Calculated properties

Compound, Space group, Case, Functional, Surface energy of the lowest termination of (001) at the Ga-rich limit [J/m²], Work function of the lowest termination of (001) at the Ga-rich limit [eV]
orthorhombic zirconium gallium carbide Zr₄GaC₂, #63, "face: (0 0 1), rich: Ga", DFT-r2SCAN, 1.73, 3.82